Calculated properties

1. Rb2NaNiF6 (rubidium sodium nickel fluoride) (I4/mmm, No. 139): r2SCAN+U ρ_calc 4.21 g/cm³
2. CaLaTe2 (calcium lanthanum telluride) (P63/mmc, No. 194): r2SCAN+rVV10 onset of interband transitions 0.59 eV, solar absorptivity of the opaque material 70 %, visible light transmittance of a 10 nm film 69 %, hyperbolic bandwidth 0.00 eV, interband ε2 averaged over 800–2500 nm 8.4
3. CaRuIrP2 (calcium ruthenium iridium phosphide) (P3221, No. 154): DFT (r2SCAN) mean Bader charge on calcium atoms 1.46 e, mean Bader charge on ruthenium atoms -0.17 e, mean Bader charge on iridium atoms -0.59 e, mean Bader charge on phosphorus atoms -0.35 e
4. Sr3(AsO4)2 (P21/c): DFT (r2SCAN) mean Bader charge on strontium atoms 1.68 e, mean Bader charge on arsenic atoms 2.80 e, mean Bader charge on oxygen atoms -1.33 e
5. RuRh2Pd intermetallic (R-3m, No. 166): DFT (r2SCAN) (remark: metallic, and in good metals electrons carry most of the heat) B/G 1.95, speed of sound (longitudinal) 5.99 km/s, transverse speed of sound 3.31 km/s, Debye sound velocity vD 3.68 km/s, Debye temperature (ΘD) 456 K, minimum phonon thermal conductivity 1.2 W/(m K)
6. Cs4IrO4 (cesium iridium oxide) (I4/m, No. 87): r2SCAN+rVV10 energy separation to the next valence band of the same spin 0.59 eV
7. Cu3InTiSe4 (copper indium titanium selenide) (P21/m, No. 11): DFT (r2SCAN) me* (DOS) 2.6 m0, conduction band effective density of states Nc at room temperature 1.1e+20 cm⁻³, energy offset of the second conduction band from the first 0.02 eV, hole mass 0.90 m0, density of states effective mass of holes 1.9 m0, effective density of states for holes at room temperature 6.5e+19 cm⁻³
8. C8H10KNO6S (P-1, No. 2): r2SCAN+rVV10 single-crystal elastic constant C11 36.5 GPa, single-crystal elastic constant C12 8.7 GPa, single-crystal elastic constant C13 17.8 GPa, single-crystal elastic constant C22 32.0 GPa, single-crystal elastic constant C23 9.8 GPa, single-crystal elastic constant C33 34.7 GPa
9. CdIn2GeN4 (I-42m): DFT (r2SCAN) Bader volume averaged over Cd sites 17.0 Å3, Bader volume averaged over In sites 15.0 Å3, Bader volume averaged over Ge sites 9.0 Å3, Bader volume averaged over N sites 14.6 Å3
10. C34H28Cl4Cu2N2O8 (P-1, No. 2): r2SCAN+rVV10 single-crystal elastic constant C24 -3.2 GPa, single-crystal elastic constant C25 -0.1 GPa, single-crystal elastic constant C26 -0.3 GPa, single-crystal elastic constant C34 3.4 GPa, single-crystal elastic constant C35 0.7 GPa, single-crystal elastic constant C36 0.3 GPa
11. Mn3Rh4Ge (manganese rhodium germanide) (I4/mmm, No. 139): DFT (r2SCAN) 400–700 nm absorption cross section per volume of a sphere in water in the small-particle limit 14 μm²/μm³, 700–1350 nm absorption cross section per volume of a sphere in water in the small-particle limit 5.0 μm²/μm³
12. Bi2NpMoO8 (bismuth neptunium molybdenum oxide) (C2/m, No. 12): r2SCAN+U Bi 6s orbital occupancy per atom 1.8, barycentre of the filled part of the Bi 6s band referenced to the valence band edge Ev -8.68 eV, Bi 6p orbital occupancy per atom 1.2, barycentre of the filled part of the Bi 6p band referenced to the valence band edge Ev -4.87 eV, Np 6d orbital occupancy per atom 1.6, barycentre of the filled part of the Np 6d band referenced to the valence band edge Ev -4.70 eV
13. CsPO2F2 (Pnma): hybrid DFT (HSE06) calculated Eg 7.2 eV
14. C11H14N2O2 (C2/c, No. 15): r2SCAN+rVV10 modulus of the nitrogen nuclear quadrupole coupling e²Qq/h 3.80 MHz, highest N NQR frequency 2.89 MHz
15. CrZrSnO6 (chromium zirconium tin oxide) (P42nm, No. 102): r2SCAN+U ab-plane effective electron mass 6.9 m0, electron mass parallel to the c-axis 42 m0
16. LaBe13 intermetallic (Fm-3c, No. 226): DFT (r2SCAN) 5d-projected local density of states at the Fermi level per eV per lanthanum atom 0.63, 4f-projected local density of states at the Fermi level per eV per lanthanum atom 0.044
17. LaZr2Ga2 intermetallic (I4/mmm, No. 139): DFT (r2SCAN) mean Bader charge on lanthanum atoms 1.43 e, mean Bader charge on zirconium atoms 0.76 e, mean Bader charge on gallium atoms -1.48 e
18. TaO(PO4) (Cc): r2SCAN shifted to the HSE06 gap zero-frequency electronic refractive index 1.87, high-frequency relative permittivity 3.49, real part of the complex refractive index at 589 nm 1.91, birefringence Δn at long wavelengths 0.192, refractive-index anisotropy at 589 nm 0.215, Abbe number Vd 33
19. Cr3Sb(PO4)4 (Pm, No. 6): r2SCAN+U effective density of states for holes at room temperature 1.4e+20 cm⁻³, energy separation to the next valence band of the same spin 0.78 eV, depth of the opposite-spin valence-band top below the VBM 0.10 eV
20. Mg6AgAu5 intermetallic (Cmmm, No. 65): DFT (r2SCAN) plasma frequency 7.90 eV, rms electron group velocity at EF 12.5 ×10⁵ m/s, electrical resistivity times electron MFP 10.2 ×10⁻¹⁶ Ω m², minimum plasma energy ħω_p 7.67 eV, max. plasma freq. 8.08 eV, ρλ product along the best axis 9.76 ×10⁻¹⁶ Ω m²
21. CsAg2(SeO3)2 (P-1): DFT (r2SCAN) me* at 12° from the ab-plane normal 3.6 m0, effective mass of electrons at an angle of 16° to the normal of the (100) plane 7.6 m0, electron effective mass at 15° from the b axis 19 m0
22. HfZr2Sb3 (Cmcm): DFT (r2SCAN) DOS(EF) 0.63 per eV per atom
23. Y6AlS5 (C2/m): DFT (r2SCAN) mean Bader charge on yttrium atoms 1.69 e, mean Bader charge on aluminum atoms -1.93 e, mean Bader charge on sulfur atoms -1.64 e
24. Mn2CuAl3 intermetallic (P4/mmm, No. 123): DFT (r2SCAN) EFG Vzz (Mn) 4.71 ×10²¹ V/m², Mn quadrupolar asymmetry parameter ηQ 0.00, modulus of the manganese nuclear quadrupole coupling e²Qq/h 37.6 MHz, highest Mn NQR frequency 11.3 MHz, EFG Vzz (Cu) 0.97 ×10²¹ V/m², Cu quadrupolar asymmetry parameter ηQ 0.00
25. HfCrGe (P-62m): DFT (r2SCAN) enthalpy of formation -0.5 eV per atom
26. RhSbS (Pca21): DFT (r2SCAN) modulus of rigidity 81.3 GPa, Young's modulus of elasticity 202 GPa, Poisson's ratio σ 0.24, ρ_calc 7.62 g/cm³, incompressibility K 132 GPa, universal anisotropic index 0.24; vs measured: RhSbS (pyrite type, P213): density = 7.79 g/cm³ (298 K, ordered, X-ray density)
27. IrGe2 (iridium germanide) (I4/mcm, No. 140): DFT (r2SCAN) unscreened Drude plasma energy 5.69 eV, minimum unscreened ħω_p over polarizations 4.83 eV, energy of the lowest plasmon mode 19.60 eV, solar absorptivity of the opaque material 43 %, visible light transmittance of a 10 nm film 26 %, hyperbolic bandwidth 0.00 eV
28. Zr4CuP (zirconium copper phosphide) (P4/mcc, No. 124): DFT (r2SCAN) DOS(EF) 0.81 per eV per atom
29. Nb2Co3Ir3 intermetallic (Pmmm, No. 47): r2SCAN + SOC magnetocrystalline anisotropy constant 2.88 MJ/m³, MAE 0.65 meV per magnetic atom
30. NaGa(SO4)2 (C2/m, No. 12): DFT (r2SCAN) electron mass parallel to the b-axis 0.43 m0, me* along a 0.85 m0, me* (⊥ ab) 1.1 m0
31. Ag2CuAuF6 (P-1): DFT (r2SCAN) energy separation to the next valence band of the same spin 0.17 eV
32. YCu4P2 (yttrium copper phosphide) (P42/mnm, No. 136): DFT (r2SCAN) plasma frequency 4.19 eV, rms electron group velocity at EF 6.26 ×10⁵ m/s, electrical resistivity times electron MFP 19.1 ×10⁻¹⁶ Ω m², minimum plasma energy ħω_p 4.06 eV, max. plasma freq. 4.26 eV, ρλ product along the best axis 18.3 ×10⁻¹⁶ Ω m²